First-principles data

DFT (r2SCAN) predicts that Sc4CSe2S (space group P2/m, monoclinic) has a 3d-projected electron count per Sc site in the occupied bands of 1.8, a mean energy of the filled scandium 3d states measured from the Fermi level of -3.33 eV, a 2p-projected electron count per C site in the occupied bands of 3.5, a mean energy of the filled carbon 2p states measured from the Fermi level of -2.65 eV, a 4p-projected electron count per Se site in the occupied bands of 4.8 and a mean energy of the filled selenium 4p states measured from the Fermi level of -4.39 eV.

r2SCAN+U gives TiNiF6 (space group R-3, rhombohedral) a 3d-projected electron count per Ni site in the occupied bands of 8.1, a band center ε_3d − E_VBM of occupied Ni states of -1.37 eV, a 3d-projected electron count per Ti site in the occupied bands of 1.7, a band center ε_3d − E_VBM of occupied Ti states of -3.88 eV, a 2p-projected electron count per F site in the occupied bands of 5.6 and a band center ε_2p − E_VBM of occupied F states of -2.82 eV.

DFT (r2SCAN) predicts that BiPd4As2 (space group P42/mnm, tetragonal) has a 4s-projected electron count per As site in the occupied bands of 1.7, a mean energy of the filled arsenic 4s states measured from the Fermi level of -11.71 eV, a 4p-projected electron count per As site in the occupied bands of 3.5 and a mean energy of the filled arsenic 4p states measured from the Fermi level of -4.47 eV.

r2SCAN+rVV10 predicts that Bi5RhMg2 (space group Cmcm, orthorhombic) has a 4d-projected electron count per Rh site in the occupied bands of 8.7, a mean energy of the filled rhodium 4d states measured from the Fermi level of -2.46 eV, a 6s-projected electron count per Bi site in the occupied bands of 1.9, a mean energy of the filled bismuth 6s states measured from the Fermi level of -10.97 eV, a 6p-projected electron count per Bi site in the occupied bands of 3.4 and a mean energy of the filled bismuth 6p states measured from the Fermi level of -2.76 eV.

DFT (r2SCAN) predicts that CdHgGeO4 (space group Cmcm, orthorhombic) has a 4p-projected electron count per Ge site in the occupied bands of 1.0, a band center ε_4p − E_VBM of occupied Ge states of -3.96 eV, a 2p-projected electron count per O site in the occupied bands of 5.1 and a band center ε_2p − E_VBM of occupied O states of -2.38 eV.

DFT (r2SCAN) gives Sn7Ag2Ba3 (space group Cmmm, orthorhombic) a 5p-projected electron count per Ba site in the occupied bands of 6.0, a mean energy of the filled barium 5p states measured from the Fermi level of -13.71 eV, a 4d-projected electron count per Ag site in the occupied bands of 9.8, a mean energy of the filled silver 4d states measured from the Fermi level of -5.16 eV, a 5s-projected electron count per Sn site in the occupied bands of 1.7 and a mean energy of the filled tin 5s states measured from the Fermi level of -6.97 eV.

r2SCAN+rVV10 predicts that BiCdBaK2Sb (space group Pmc21, orthorhombic) has a 3p-projected electron count per K site in the occupied bands of 6.0, a band center ε_3p − E_VBM of occupied K states of -14.97 eV, a 5p-projected electron count per Ba site in the occupied bands of 6.0, a band center ε_5p − E_VBM of occupied Ba states of -13.41 eV, a 4d-projected electron count per Cd site in the occupied bands of 10 and a band center ε_4d − E_VBM of occupied Cd states of -8.63 eV.

DFT (r2SCAN) predicts that GaCu4Pd5 (space group P4/mmm, tetragonal) has a 4p-projected electron count per Ga site in the occupied bands of 2.2 and a mean energy of the filled gallium 4p states measured from the Fermi level of -4.39 eV.

DFT (r2SCAN) predicts that MgAu14Ge (space group Amm2) has a 5d-projected electron count per Au site in the occupied bands of 9.8, a mean energy of the filled gold 5d states measured from the Fermi level of -4.34 eV, a 4s-projected electron count per Ge site in the occupied bands of 1.8, a mean energy of the filled germanium 4s states measured from the Fermi level of -8.23 eV, a 4p-projected electron count per Ge site in the occupied bands of 3.1 and a mean energy of the filled germanium 4p states measured from the Fermi level of -3.98 eV.

DFT (r2SCAN) gives Ti3NiGa2 (space group P4/mmm) a 3d-projected electron count per Ti site in the occupied bands of 3.0, a mean energy of the filled titanium 3d states measured from the Fermi level of -1.67 eV, a 3d-projected electron count per Ni site in the occupied bands of 8.8, a mean energy of the filled nickel 3d states measured from the Fermi level of -2.44 eV, a 4s-projected electron count per Ga site in the occupied bands of 1.1 and a mean energy of the filled gallium 4s states measured from the Fermi level of -6.95 eV.

r2SCAN+U gives CrWO4 (space group Cmmm) a 3d-projected electron count per Cr site in the occupied bands of 4.0, a band center ε_3d − E_VBM of occupied Cr states of -3.00 eV, a 5d-projected electron count per W site in the occupied bands of 3.2, a band center ε_5d − E_VBM of occupied W states of -4.88 eV, a 2p-projected electron count per O site in the occupied bands of 4.9 and a band center ε_2p − E_VBM of occupied O states of -4.41 eV.

DFT (r2SCAN) gives Ga5Rh2Mg (space group Immm, orthorhombic) a 4d-projected electron count per Rh site in the occupied bands of 8.5, a mean energy of the filled rhodium 4d states measured from the Fermi level of -2.90 eV, a 4s-projected electron count per Ga site in the occupied bands of 1.0, a mean energy of the filled gallium 4s states measured from the Fermi level of -6.76 eV, a 4p-projected electron count per Ga site in the occupied bands of 2.1 and a mean energy of the filled gallium 4p states measured from the Fermi level of -4.18 eV.

DFT (r2SCAN) predicts that AlZn2La3 (space group P-3m1, trigonal) has a 3p-projected electron count per Al site in the occupied bands of 2.1 and a mean energy of the filled aluminum 3p states measured from the Fermi level of -1.30 eV.

DFT (r2SCAN) predicts that Zn3Au9Ca2 (space group C222, orthorhombic) has a 5d-projected electron count per Au site in the occupied bands of 9.8, a mean energy of the filled gold 5d states measured from the Fermi level of -4.66 eV, a 3d-projected electron count per Zn site in the occupied bands of 10 and a mean energy of the filled zinc 3d states measured from the Fermi level of -7.60 eV.

DFT (r2SCAN) gives Rh3TaLa2As4 (space group P-4m2, tetragonal) a 4d-projected electron count per Rh site in the occupied bands of 8.3, a mean energy of the filled rhodium 4d states measured from the Fermi level of -2.82 eV, a 4s-projected electron count per As site in the occupied bands of 1.5, a mean energy of the filled arsenic 4s states measured from the Fermi level of -11.91 eV, a 4p-projected electron count per As site in the occupied bands of 3.5 and a mean energy of the filled arsenic 4p states measured from the Fermi level of -4.22 eV.

r2SCAN+rVV10 gives PdLi2I6 (space group P-31m, trigonal) a 4d-projected electron count per Pd site in the occupied bands of 8.9, a band center ε_4d − E_VBM of occupied Pd states of -3.58 eV, a 5p-projected electron count per I site in the occupied bands of 5.3 and a band center ε_5p − E_VBM of occupied I states of -1.66 eV.

r2SCAN+rVV10 predicts that Y5Ru2Te2 (space group Cmcm) has a 4d-projected electron count per Y site in the occupied bands of 2.0, a mean energy of the filled yttrium 4d states measured from the Fermi level of -2.05 eV, a 4d-projected electron count per Ru site in the occupied bands of 7.5, a mean energy of the filled ruthenium 4d states measured from the Fermi level of -2.00 eV, a 5s-projected electron count per Te site in the occupied bands of 1.7 and a mean energy of the filled tellurium 5s states measured from the Fermi level of -12.18 eV.

DFT (r2SCAN) predicts that Mg2SiO4 (space group Fd-3m, cubic) has a 3p-projected electron count per Si site in the occupied bands of 0.9, a band center ε_3p − E_VBM of occupied Si states of -3.92 eV, a 2p-projected electron count per O site in the occupied bands of 5.4 and a band center ε_2p − E_VBM of occupied O states of -2.15 eV.

DFT (r2SCAN) gives SrLaGe (space group Pnma) a 4p-projected electron count per Ge site in the occupied bands of 3.5 and a mean energy of the filled germanium 4p states measured from the Fermi level of -1.79 eV.

DFT (r2SCAN) gives FrSbF6 (space group R-3, rhombohedral) a 5s-projected electron count per Sb site in the occupied bands of 0.6, a band center ε_5s − E_VBM of occupied Sb states of -6.39 eV, a 5p-projected electron count per Sb site in the occupied bands of 0.8, a band center ε_5p − E_VBM of occupied Sb states of -3.25 eV, a 2p-projected electron count per F site in the occupied bands of 5.6 and a band center ε_2p − E_VBM of occupied F states of -1.16 eV.

r2SCAN+U predicts that FeCu2YSr2O7 (space group Ima2, orthorhombic) has a 4d-projected electron count per Y site in the occupied bands of 1.2, a band center ε_4d − E_VBM of occupied Y states of -3.39 eV, a 3d-projected electron count per Cu site in the occupied bands of 9.2, a band center ε_3d − E_VBM of occupied Cu states of -3.74 eV, a 3d-projected electron count per Fe site in the occupied bands of 5.8 and a band center ε_3d − E_VBM of occupied Fe states of -5.16 eV.

DFT (r2SCAN) gives CaGd2B10O19 (space group C2) a 5d-projected electron count per Gd site in the occupied bands of 1.1, a band center ε_5d − E_VBM of occupied Gd states of -2.83 eV, a 4f-projected electron count per Gd site in the occupied bands of 7.1, a band center ε_4f − E_VBM of occupied Gd states of -2.83 eV, a 2p-projected electron count per B site in the occupied bands of 1.1 and a band center ε_2p − E_VBM of occupied B states of -5.26 eV.

DFT (r2SCAN) gives AuZn2Na3O6 (space group C2/m, monoclinic) a 3d-projected electron count per Zn site in the occupied bands of 9.9, a band center ε_3d − E_VBM of occupied Zn states of -4.18 eV, a 5d-projected electron count per Au site in the occupied bands of 8.2, a band center ε_5d − E_VBM of occupied Au states of -5.53 eV, a 2p-projected electron count per O site in the occupied bands of 5.1 and a band center ε_2p − E_VBM of occupied O states of -2.40 eV.

DFT (r2SCAN) gives WMoB2 (space group I-4m2) a 5d-projected electron count per W site in the occupied bands of 4.9, a mean energy of the filled tungsten 5d states measured from the Fermi level of -4.34 eV, a 4d-projected electron count per Mo site in the occupied bands of 5.2, a mean energy of the filled molybdenum 4d states measured from the Fermi level of -3.89 eV, a 2p-projected electron count per B site in the occupied bands of 2.5 and a mean energy of the filled boron 2p states measured from the Fermi level of -5.85 eV.